Task: estimate the optB88-vdW//rev-vdW-DF2 result for the reaction Ir(cod)(Cp)* → Ir(Cp)* + cod* on Ir(211) precovered with 7.7 CO per nm² (1.82 nm² cell, cod: 1,5-cyclooctadiene) (remark: the same calculation in rev-vdW-DF2 missed its lab check on clean surfaces' barriers; the barrier may be too high, as the path starts above the reactants' lowest state; the clean surface was searched harder than the layer; no saddle was found on the path; it binds differently on the clean surface; the clean surface's value is doubtful).
Answer: peak energy shift ΔE_peak vs. the clean surface (proposed path, gas-referenced energies) 3.28 eV

Task: estimate the RPBE//rev-vdW-DF2 result for the Ni(CH2CHCH2)2* → Ni(CH2CHCH2)* + CH2CHCH2* step on a mixed Ni/Si-terminated NiSi(111) slab carrying 2.6 co-adsorbed N(CH3)2 per nm² (1.16 nm² cell) (remark: the layer rearranges into a higher form than its reference, and a lower one may exist; no saddle was found on the path; it binds differently on the clean surface).
Answer: peak energy shift ΔE_peak vs. the clean surface (proposed path, gas-referenced energies) 2.12 eV